Computed values

| Crystal | Space group | Case | experiment | Functional | Result |
|---|---|---|---|---|---|
| PdSn | P63/mmc | - | PdSn (B31, Pnma): band gap 0 eV (a metal, no gap) | HSE06 hybrid DFT | computed band gap Eg 0.0 eV |
| ordered AgGaS1.5Te0.5 | No. 5 | - | - | DFT-LDA | volume 22 Å³/atom |
| ZrAuZn4 | No. 191 | - | - | DFT (PBEsol) | bulk modulus 123 GPa |
| CdAg3 | No. 187 | - | - | DFT-LDA | volume 17 Å³/atom |
| GaAlBiSb | No. 9 | applied [001]–[010] shear of +4.5% | - | HISS | computed lowest direct bandgap 0.730 eV; energy difference ΔE with respect to the unstrained lattice 6.985 meV/atom; shear stress 1.669 GPa |
| Pd2B | No. 58 | - | - | r2SCAN-L | density of states within about 0.4 eV of the Fermi energy 0.274 states/eV per atom |
| cadmium hafnate (CdHfO3) | No. 148 | - | - | HSE06 hybrid DFT | heat of formation -2.6 eV atom⁻¹ |
| WTa2V3C3 | No. 156 | - | - | DFT-LDA | heat of formation -0.5 eV atom⁻¹ |
| Ti2NbAl5 | No. 139 | - | - | PET-OMAD-S (machine-learned potential) | bulk modulus 113 GPa |
| Cd2ZnS2Te | No. 156 | - | - | DFT (PBEsol) | heat of formation -0.5 eV atom⁻¹ |
| ordered BaCd2PSb0.5As0.5 | No. 107 | - | - | DFT-LDA | computed band gap Eg 0.0 eV |
| InAl2P2Sb | I-4m2 | - | - | DFT (PBEsol) | electron effective mass m* 0.19 mₑ |
| In3Ga2AsSb4 | R3m | - | - | SG4 | computed band gap Eg 0.0 eV |
| AgSiSb | No. 160 | - | - | PET-OMat-S (machine-learned potential) | lowest ω_opt(Γ) (< 0 if imaginary) 60.13 cm⁻¹ |
| AuScS2 | No. 166 | constrained to the AuAlS2 lattice | - | HSE06 hybrid DFT | computed lowest direct bandgap 2.539 eV |
| ordered Sr1.5Ca0.5NBr | No. 166 | - | - | r2SCAN+D3(BJ) | electron effective mass m* 0.48 mₑ |